Computed values

Y₆SnBi₂Te₃ (C2/m) was studied in r2SCAN+rVV10, where its elastic tensor component C11 equals 141 GPa, its elastic tensor component C12 equals 19.7 GPa, its elastic tensor component C13 equals 23.3 GPa, its elastic tensor component C22 equals 110 GPa, its elastic tensor component C23 equals 58.3 GPa and its elastic tensor component C33 equals 105 GPa. Within DFT-r2SCAN, Ag4AuO4 (I4/m) is found to have an elastic tensor component C16 of 0.0 GPa. strontium hafnium oxide (Imma) was studied in DFT-r2SCAN, where its elastic tensor component C44 equals 88.1 GPa, its elastic tensor component C55 equals 66.7 GPa and its elastic tensor component C66 equals 81.9 GPa. YRh₂Pt (R-3m) was studied in DFT-r2SCAN, where its elastic tensor component C11 equals 297 GPa, its elastic tensor component C12 equals 147 GPa, its elastic tensor component C13 equals 114 GPa, its elastic tensor component C33 equals 328 GPa, its elastic tensor component C44 equals 65.4 GPa and its elastic tensor component C14 equals 18.8 GPa. Ti6C5O (C2/m) was studied in DFT-r2SCAN, where its elastic tensor component C11 equals 517 GPa, its elastic tensor component C12 equals 126 GPa, its elastic tensor component C13 equals 126 GPa, its elastic tensor component C22 equals 528 GPa, its elastic tensor component C23 equals 126 GPa and its elastic tensor component C33 equals 525 GPa. Within DFT-r2SCAN, LaNi₃CuZn (P2/m) is found to have an elastic tensor component C44 of 57.8 GPa, an elastic tensor component C55 of 43.1 GPa, an elastic tensor component C66 of 59.3 GPa, an elastic tensor component C15 of 3.9 GPa, an elastic tensor component C25 of -3.9 GPa and an elastic tensor component C35 of -13.9 GPa. PdAu₂In₃ (Cmmm) was studied in DFT-r2SCAN (remark: elastically unstable), where its elastic tensor component C11 equals 163 GPa, its elastic tensor component C12 equals 64.2 GPa, its elastic tensor component C13 equals 106 GPa, its elastic tensor component C22 equals 70.3 GPa, its elastic tensor component C23 equals 63.9 GPa and its elastic tensor component C33 equals 181 GPa. Within DFT-r2SCAN, Zn₃In₂O₆ (P1) is found to have an elastic tensor component C44 of 46.4 GPa, an elastic tensor component C55 of 44.9 GPa, an elastic tensor component C66 of 45.1 GPa, an elastic tensor component C14 of -0.1 GPa, an elastic tensor component C15 of 5.4 GPa and an elastic tensor component C16 of -0.1 GPa. Within DFT-r2SCAN, ordered ZnSe₀.₅S₀.₅ (P-4m2) is found to have an elastic tensor component C11 of 124 GPa, an elastic tensor component C12 of 32.5 GPa, an elastic tensor component C13 of 58.0 GPa, an elastic tensor component C33 of 98.2 GPa, an elastic tensor component C44 of 45.0 GPa and an elastic tensor component C66 of 20.1 GPa. α-sodium manganese(III) oxide (C2/m) was studied in r2SCAN+U, where its elastic tensor component C46 equals 19.1 GPa. Within DFT-r2SCAN, CaScCu₂Si₂ (P-3m1) is found to have an elastic tensor component C11 of 204 GPa, an elastic tensor component C12 of 38.0 GPa, an elastic tensor component C13 of 53.5 GPa, an elastic tensor component C33 of 95.4 GPa, an elastic tensor component C44 of 44.6 GPa and an elastic tensor component C14 of 7.0 GPa. Mg4In2Sn3 (P-1) was studied in DFT-r2SCAN, where its elastic tensor component C24 equals 0.7 GPa, its elastic tensor component C25 equals -0.6 GPa, its elastic tensor component C26 equals 0.8 GPa, its elastic tensor component C34 equals -0.8 GPa, its elastic tensor component C35 equals 0.7 GPa and its elastic tensor component C36 equals -0.4 GPa.